First-principles data

[r²SCAN] beta-Si3N4, tantalum at the silicon position: net atomic charge of Ta from Bader analysis, defect charge state +1 = 2.61 e, net atomic charge of Ta from Bader analysis, defect charge state 0 = 2.28 e, net atomic charge of Ta from Bader analysis, defect charge state -3 = 2.08 e, net atomic charge of Ta from Bader analysis, defect charge state -4 = 1.80 e
[r²SCAN] rhombohedral TiBaO3 in #160, tantalum at the barium position: net atomic charge of Ta from Bader analysis, defect charge state +3 = 2.96 e